formula; symmetry; system; theory; remark; formation energy [eV per atom]; expt.
V2TiMoS8; Pmm2; -; rVV10; -; -1.0; -
Hf2TiO6; P-3m1, no. 164; -; r2SCAN+D3(BJ); -; -3.3; -
AgHg2InSe4; Cm, no. 8; -; PBEsol; -; -0.3; -
Sc2TiGeC; P4/mmm; -; LDA; doubtful: it includes the strain energy of another functional's geometry; -0.7; -
Ga2Al2AsSb3; P3m1, no. 156; -; r2SCAN+SOC; -; -0.3; -
Sc2Te2Se; Cc, no. 9; -; revTPSS; -; -1.4; -
Hf2TiC2; R-3m, no. 166; -; PET-OMAD-S (machine-learned potential); -; -0.8; -
CaLa3; P-6m2, no. 187; -; PBEsol; -; 0.1; -
Cu4SiGeTe6; Cm, no. 8; -; r2SCAN; -; -0.1; -
SrCaAg2Zn2Si4; C222, no. 21; -; HSE06; -; -0.3; -
Mg2BeSe3; Cc, no. 9; -; r2SCAN; -; -1.3; -
Ca3BSbO3; P6_3/mmc, no. 194; -; LDA; doubtful: it includes the strain energy of another functional's geometry; -2.6; -
Pb2SnSTeSe; Imm2, no. 44; -; PBEsol; doubtful: it relaxed to a cell whose proportions differ from the given one's by over 8%; -0.4; -
Mg2Y3Li; P4/mmm; -; optB86b-vdW; doubtful: it includes the strain energy of another functional's geometry; 0.0; -
Sc2GeSe; P6_3/mmc, no. 194; -; MACE-MPA-0 (machine-learned potential); -; -1.2; -
Pt6InGe; P4/mmm, no. 123; -; PBEsol; -; -0.3; -
Co4AlIn2Ge; Pmmm, no. 47; -; rVV10; doubtful: it includes the strain energy of another functional's geometry; 0.0; -
NiSi; P4/nmm, no. 129; -; RPA@r2SCAN; -; -0.3; NiSi (Pnma): formation enthalpy = -20.6 kcal/mol, or -0.447 eV/atom (298 K)
ZnAlGaSe2STe; P1, no. 1; -; PET-MAD-S 1.6 (machine-learned potential); -; -0.8; -
ScTiB4; P6/mmm, no. 191; 2/2 superlattice; TM; -; -1.0; -
ZrTaHf2; Fm-3m, no. 225; -; r2SCAN; -; 0.2; -
BaRu2GeP; I4mm, no. 107; -; SCAN; -; -0.8; -
BaMgS2; Pmmn; -; r2SCAN+SOC; -; -2.1; -
Li2SnMg2Te4; C2/m, no. 12; -; LDA; doubtful: it includes the strain energy of another functional's geometry; -0.6; -